Li2Ba2ZrSe5 [C2/m] was studied in DFT-r2SCAN, where its electron band mass equals 0.52 m0.